First-principles data

Formula  Symmetry  Case  Method  Remark  Result
monoclinic ZrO2  -  carbon atom occupying an oxygen lattice site, on the O site with 3 Zr neighbours at a mean 2.09 Å, net spin 2 μB at charge +2 and 1 μB at charge +1, in a metastable form at charge +2  DD-r2SCAN  one charge is never the lowest (negative U); such values missed their lab check  vertical optical emission energy, conduction band to defect, charge +2 before capture 1.85 eV; vertical absorption energy for exciting an electron from the defect at charge +1 to the conduction band 3.86 eV
ferroelectric orthorhombic HfO2  -  silicon atom occupying a hafnium lattice site, net spin 1 μB at charge +1 and 0 μB at charge 0  DD-r2SCAN  such values missed their lab check  vertical optical emission energy, conduction band to defect, charge +1 before capture 3.66 eV; vertical photoionisation energy for hole release from charge state +1 3.21 eV
diamond cubic Si  No. 227  silicon–arsenic complex (Si_i–As_Si), net spin 1 μB at charge +2 and 0 μB at charge +1, in a metastable form at charge +1  HISS  one charge is never the lowest (negative U); it has rearranged away from the named sites; the pair isn't bound at some charges; such values missed their lab check  vertical optical emission energy, conduction band to defect, charge +2 before capture 0.61 eV; vertical absorption energy for exciting an electron from the defect at charge +1 to the conduction band 1.16 eV; vertical optical emission energy, defect to valence band, charge +1 before capture 0.26 eV; vertical photoionisation energy for hole release from charge state +2 0.80 eV
rutile (TiO2)  -  magnesium atom occupying a titanium lattice site, net spin 0 μB at charge 0 and 1 μB at charge -1, in a metastable form at charge -1  HSE06  the same atoms are lower as another defect; one charge is never the lowest (negative U); depends on the cell's size; the host also self-traps holes; such energies were too low in their lab check  vertical optical emission energy, defect to valence band, charge -1 before capture 2.05 eV
alpha-quartz SiO2  No. 154  hafnium–fluorine complex (Hf_Si–F_O), net spin 0 μB at charge +1 and 1 μB at charge 0, in a metastable form at charge 0  DD-r2SCAN  it has rearranged away from the named sites; one charge is never the lowest (negative U); such values missed their lab check  vertical optical emission energy, conduction band to defect, charge +1 before capture 0.84 eV; vertical absorption energy for exciting an electron from the defect at charge 0 to the conduction band 4.83 eV; vertical optical emission energy, defect to valence band, charge 0 before capture 5.75 eV; vertical photoionisation energy for hole release from charge state +1 9.74 eV
alpha-Al2O3  No. 167  vacancy–nitrogen complex (Vac_O–N_O), net spin 0 μB at charge +1 and 1 μB at charge 0  r2SCAN  such energies were too low in their lab check  vertical optical emission energy, conduction band to defect, charge +1 before capture 2.41 eV; vertical absorption energy for exciting an electron from the defect at charge 0 to the conduction band 5.38 eV; vertical optical emission energy, defect to valence band, charge 0 before capture 1.77 eV; vertical photoionisation energy for hole release from charge state +1 4.74 eV
A-type La2O3  -  carbon atom occupying an oxygen lattice site, net spin 1 μB at charge +1 and 2 μB at charge 0, in a metastable form at charge +1  HSE06  one charge is never the lowest (negative U); a lower electronic state was found; such energies were too low in their lab check  vertical optical emission energy, conduction band to defect, charge +1 before capture 2.73 eV; vertical absorption energy for exciting an electron from the defect at charge 0 to the conduction band 4.26 eV
wurtzite AlN  -  hydrogen–zinc complex (H_i–Zn_Al), net spin 1 μB at charge +1 and 0 μB at charge 0  HISS  such values missed their lab check  vertical optical emission energy, conduction band to defect, charge +1 before capture 5.33 eV; vertical photoionisation energy for hole release from charge state +1 1.28 eV
cubic diamond (C)  -  gold substitutional, net spin 2 μB at charge +1 and 3 μB at charge 0  HISS  the spin is unsure; such values missed their lab check  vertical optical emission energy, conduction band to defect, charge +1 before capture 3.91 eV; vertical absorption energy for exciting an electron from the defect at charge 0 to the conduction band 4.29 eV; vertical optical emission energy, defect to valence band, charge 0 before capture 1.73 eV; vertical photoionisation energy for hole release from charge state +1 2.11 eV